A neutral titanium vacancy defect (Vac_Ti) in TaTiSi4 in F222 (36 atoms per supercell, pure elements as reference) was studied in PET-OMat-S (machine-learned potential), where its defect formation energy equals 3.89 eV.